Computed values

formula & symmetry & case & functional & remark & result & lab value \\
\hline
In2O3 & R-3 & (11-20) surface, 5.5 Å film & r²SCAN & - & electron affinity 5.17 eV & In2O3 (Ia-3): electron affinity = 4.45 eV \\
CrNi₅Zn₄ & No. 123 & - & r²SCAN & - & density of states within about 0.2 eV of the Fermi level 0.535 states/eV per atom & - \\
TiFe2Co5 & I4/mmm & (100) surface, 5.8 Å film & r²SCAN & doubtful & density of states within about 0.2 eV of the Fermi level 0.675 states/eV per atom; spin polarisation near the Fermi level -30.54 %; largest spin moment on one atom 3.171 μB & - \\
CdZn₂SeTe₂(100) & No. 119 & film thickness 4.3 Å & r2SCAN+D4 & - & theoretical smallest direct gap 2.178 eV & - \\
Co2Cu3Al2 & R3m & (11-20) surface, 3.9 Å film & GGA-PBEsol & - & work function 4.50 eV & - \\
Sb₂Se₂Te & No. 160 & Bi_Sb defect (next to 6 Se), sublattice concentration 1/14 & MACE-MPA-0+D3(BJ) (machine-learned potential) & - & substitution energy -0.36 eV & - \\
Sc₃AgAu₂Al₃ & No. 159 & - & r²SCAN & - & formation energy -0.69 eV per atom & - \\
ZrFe4P2 & P42/mnm & neutral Fe vacancy, 28-atom cell, from the pure elements & GGA-PBEsol & - & formation energy 1.60 eV & - \\